{"compound": "Li₂Te(110)/cubic GaN(100) interface, fit 2", "method": "r2SCAN+rVV10", "W_sep [J m-2]": 1.65, "smallest cross-interface atomic separation [Å]": 1.92, "interfacial dipole energy [eV]": 0.0290}
{"compound": "SnS₂/WSe₂ heterobilayer", "method": "r2SCAN+rVV10", "binding energy per unit area [meV/Å^2]": 14.9, "separation between the two sheets [Å]": 3.45, "interface dipole potential step [eV]": 0.0564}
{"compound": "olivine-type Mg₂GeS₄", "method": "r2SCAN meta-GGA", "elastic shear modulus [GPa]": 32, "Young's modulus E [GPa]": 81}
{"compound": "tetragonal ZnGa₂GeP₄(101) slab", "space_group": "P-42m, no. 111", "method": "r2SCAN meta-GGA", "remark": "may be polar", "surface energy σ [J m-2]": 0.94}